Computed values

TiFe6Ge (P4/mmm)
functional: DFT (r2SCAN)
shear modulus: 57.1 GPa
Young's modulus: 152 GPa
Poisson ratio: 0.33
density: 7.67 g/cm³
hydrostatic bulk modulus: 144 GPa
universal anisotropy index: 2.8

PuSr$_{2}$Cl$_{8}$ (C2/m)
functional: r2SCAN+rVV10
hole mass (at 2° from the normal to the bc plane): 1.1 m_e
hole mass (at 2° from c): 3.6 m_e
hole mass (along b): 8.8 m_e

HoIn3 (Pm-3m)
functional: DFT (r2SCAN)
reflectance (450 nm): 71 %
reflectance (550 nm): 74 %
reflectance (633 nm): 70 %
reflectance (650 nm): 70 %

Sn$_{2}$SeS$_{3}$ (Cm)
functional: r2SCAN+rVV10
mean Bader basin volume (Sn): 15.0 Å³
mean Bader basin volume (Se): 30.1 Å³
mean Bader basin volume (S): 27.9 Å³